Simulation summary

crystal & symmetry & case & functional & defect formation energy of the +2 charge state for E$_F$ at the valence band edge [eV] & defect formation energy of the +1 charge state for E$_F$ at the valence band edge [eV] & defect formation energy of the 0 charge state for E$_F$ at the valence band edge [eV] & defect formation energy of the -1 charge state for E$_F$ at the valence band edge [eV] & defect formation energy of the -2 charge state for E$_F$ at the valence band edge [eV] \\
\hline
orthorhombic MgSeO$_4$ (magnesium selenate) & No. 62 & oxygen self-interstitial (O$_{i}$), in equilibrium with the host's decomposition products & r²SCAN with HSE06 band edges & 0.03 & 1.04 & 2.66 & 6.61 & 10.03 \\